{"compound": "amorphous indium gallium zinc oxide with an atomic ratio of In:Ga:Zn = 2:3:1", "system": "O atom (neighbours Ga at 1.81 Å (which has 5 O), Ga at 1.83 Å (5 O), In at 2.09 Å (6 O)), sample 6, generated by quenching, no defect introduced, smeared by 1 eV, energy axis anchored to the peak position measured for ZnO", "method": "LAK with a full core hole on r²SCAN geometries", "remark": "not checked against measurements; a learned potential made the glass", "O K-edge XANES peak height (absolute cross section, peak 1 of 4) [Mb]": 0.81, "O K-edge XAS intensity at the top of peak 2 of 4 (as a cross section) [Mb]": 0.65, "σ_peak (O K-edge XAS, peak 3 of 4) [Mb]": 0.88, "O K-edge absorption cross section at the 4th of 4 peaks [Mb]": 0.78}
{"compound": "a-GaZnO (Ga:Zn = 1:5)", "system": "O atom (neighbours Ga at 1.88 Å (which has 4 O), Zn at 1.94 Å (4 O), Zn at 2.00 Å (4 O), Zn at 2.01 Å (4 O)), sample 7, generated by quenching, no defect introduced, smeared by 1 eV, energy axis anchored to the peak position measured for ZnO", "method": "LAK with a full core hole on r²SCAN geometries", "remark": "not checked against measurements; a learned potential made the glass", "X-ray absorption cross section at the single peak of the oxygen K edge [Mb]": 1.35}
{"compound": "amorphous In-Ga-Zn oxide (In:Ga:Zn = 3:1:2)", "system": "O atom (neighbours In at 2.09 Å (which has 5 O), In at 2.15 Å (7 O), Zn at 2.17 Å (5 O), In at 2.18 Å (5 O)), defect-free, quenched sample 7, 1 eV broadening, energy scale calibrated to ZnO's measured peak", "method": "LAK with a full core hole on r²SCAN geometries", "remark": "not checked against measurements; a learned potential made the glass", "O K-edge XANES peak height (absolute cross section, peak 1 of 3) [Mb]": 1.22, "O K-edge XAS intensity at the top of peak 2 of 3 (as a cross section) [Mb]": 0.63, "σ_peak (O K-edge XAS, peak 3 of 3) [Mb]": 0.79}
{"compound": "amorphous indium gallium zinc oxide with an atomic ratio of In:Ga:Zn = 2:1:2", "system": "O atom (neighbours Ga at 1.82 Å (which has 4 O), Zn at 2.00 Å (4 O), In at 2.16 Å (5 O), In at 2.40 Å (6 O)), sample 7, generated by quenching, no defect introduced, smeared by 1 eV, energy axis anchored to the peak position measured for ZnO", "method": "LAK with a full core hole on r²SCAN geometries", "remark": "not checked against measurements; a learned potential made the glass", "O K-edge XANES peak height (absolute cross section, peak 1 of 3) [Mb]": 0.85, "O K-edge XAS intensity at the top of peak 2 of 3 (as a cross section) [Mb]": 0.80, "σ_peak (O K-edge XAS, peak 3 of 3) [Mb]": 0.80}